First-principles data

crystal; case; functional; remark; result
diffusion of gallium along the Σ3 (111)[1-10] symmetrical tilt grain boundary in face-centered cubic copper; -; r2SCAN; this method missed its lab check; "Em(Ga_Cu–V_Cu) along [1-10] 0.81 eV; Em(Ga_Cu–V_Cu) along [11-2] 0.81 eV"
gallium interfacial diffusion at the coincidence-lattice interface of Cu(111) against N-terminated WC-type TaN(0001); matched at 4:3 surface cells, rotated by 30°, TaN strained by -0.6% and -0.6%; r2SCAN; "this method missed its lab check; an idealized interface"; "Em(Ga_Cu–V_Cu) along [-101] 0.70 eV; Em(Ga_Cu–V_Cu) along [1-21] 0.70 eV"